DFT results

## a single Cu adatom on Cu(100) with Ti in a quarter of its top layer
r2SCAN+rVV10 results
remark: not checked against measurements; the added element's arrangement is assumed
lowest hopping diffusion barrier: 0.644 eV
adatom–substrate atom exchange barrier: 0.274 eV